Simulation summary

According to the study of doping limits (r2SCAN, against HSE06's band edges), BeN<sub>3</sub>SiY in Cc has an upper limit of the Fermi level under n-type doping, measured down from the CBM of -0.78 eV.
At the the study of doping limits (r2SCAN, against HSE06's band edges) level, thallium(I) arsenate in P6<sub>3</sub> shows an upper limit of the Fermi level under n-type doping, measured down from the CBM of 0.22 eV.
According to the study of doping limits (r2SCAN, against HSE06's band edges), K2GaAlSe4 in I-42m has an upper limit of the Fermi level under n-type doping, measured down from the CBM of 1.38 eV.
At the the study of doping limits (r2SCAN+rVV10, against HSE06's band edges) level, Bi<sub>3</sub>Ga<sub>2</sub>IrO<sub>9</sub> in P-3 shows an upper limit of the Fermi level under n-type doping, measured down from the CBM of 1.06 eV.